Simulation summary

Compound & Functional & Shortest C–Ru bond length between adsorbate and surface [angstrom] & Shortest O–Ru bond length between adsorbate and surface [angstrom] & Length of the longest C-H bond within the adsorbed species [angstrom] & Longest carbon-carbon bond length in the adsorbate [angstrom] & Length of the C–O bond in the adsorbed state [angstrom] \\
\hline
CHCHCCH₂O/Ru(101̄1) & rev-vdW-DF2 & 2.04 & 2.07 & 1.11 & 1.51 & 1.44 \\